Simulation summary

rhombohedral ordered Ga0.75Al0.25P0.75Sb0.25 [R3m, No. 160], (11-20) surface plane, 9.9 Å film
functional: MACE-MPA-0 (machine-learned potential)
specific surface energy: 0.57 J/m²